monoclinic In4ZnCdO8 (C2/m), neutral In vacancy defect (6-fold site), 28 atoms/cell
functional: GGA-PBEsol
net magnetic moment of the simulation cell (spin only): 2.996 μB
maximum site-projected spin moment: 0.352 μB

tetragonal Al2SrTe4 (P4/nbm), (101) slab, 7.7 Å slab
functional: HSE
surface energy per unit area: 0.47 J/m²